Formula	Space group	Case	Theory	Result	lab value
2H-carborundum	-	+1.6% biaxial strain in the (10-10) plane	DFT (PBEsol)	calculated smallest direct gap 3.780 eV	unstrained SiC (cubic, F-43m): smallest direct gap 6.0 eV (300 K)
Bi2RuAlO6	P4/mmm	-	DFT (PBE)	formation energy -1.35 eV per atom	-
trigonal S (elemental sulfur)	P3$_1$21	-	PBE+D3	calculated band gap 1.88 eV	S (Fddd): band gap 2.6 eV (300 K)
monoclinic Ge$_4$SSe$_2$Te	Pm	-	GW (G0W0 from PBE)	calculated band gap 0.84 eV	-
HfTiGe2	Pmma	-1.2% uniaxial strain along [001]	DFT (PBEsol)	volume 16.8 Å³ per atom	-
orthorhombic GeSiO$_4$	Cmmm	-	r2SCAN meta-GGA	volume 8.5 Å³ per atom	-
Co3Al2GeO8	Imm2	-1.5% uniaxial strain along [100]	DFT (PBEsol)	volume 9.5 Å³ per atom	-
tetragonal Fe$_2$CoNi	P4/mmm	on the lattice of Fe2CoPd	DFT (PBEsol)	density of states at the Fermi level 1.107 states/eV per atom; mean Fermi velocity 3.204 10⁵ m/s; spin polarisation near the Fermi level -69.75 %; largest spin moment on one atom 2.719 μB	-